First-principles data

Task: estimate the WC result for Cu3Ni (I4/mmm) (+2% strain along [100], no Poisson relaxation) (remark: doubtful: the average over energy may be far from the value at the Fermi level itself, and can even change the other way).
Answer: electronic density of states near the Fermi level (within about 0.2 eV) 0.473 states/eV per atom

Task: estimate the MACE-MPA-0+D3(BJ) (machine-learned potential) result for Sc2Se3 (R-3m).
Answer: C44 12.03 GPa and νH 0.213

Task: estimate the r2SCAN+rVV10 result for Ni5Te8 (C2/m).
Answer: electronic density of states near the Fermi level (within about 0.4 eV) 0.582 states/eV per atom

Q: What does WC give for thortveitite-type magnesium pyroarsenate (C2/m) (+2% strain along [100], no Poisson relaxation)?
A: The computed band gap is 2.74 eV.

Task: estimate the rev-vdW-DF2 result for AuBiTe2 (P3m1).
Answer: mean atomic volume 37.4 Å³/atom

Q: What does LDA give for Al4P3As (Amm2) ((001) biaxial strain, ε = -1%)?
A: The electron effective mass m* is 0.31 m_0.

Task: estimate the r2SCAN+rVV10 result for a 2D sheet of Li3AlGa2S6.
Answer: ionization potential (IP) 7.31 eV

Task: estimate the rVV10 result for cupric fluoride (CuF2) (Pbca) (+1% strain along [100], no Poisson relaxation).
Answer: computed band gap 0.84 eV